{"formula": "bare Si(100), with buckled dimers (p(2×2)) versus amorphous HfO2 with 6.7 OH per nm²", "case": "initial uptake of SiH4 with no inhibitor, precursor at 10 Pa", "xc": "transition-state theory on optB88-vdW//r2SCAN+rVV10 (no better than guessing on published processes)", "remark": "r2SCAN+rVV10 missed its lab check on sticking probabilities; first steps on ideal surfaces, not a film's selectivity; one patch of a glass that a learned potential made; the limits are for a further step that takes 1 s or no time; this approach missed its lab check on selectivity", "lower bound on log10 of the uptake rate on bare silicon relative to HfO2 at 600 °C": 1.8, "upper bound on log₁₀[r_uptake(bare Si)/r_uptake(HfO2)] at T = 600 °C": 2.9}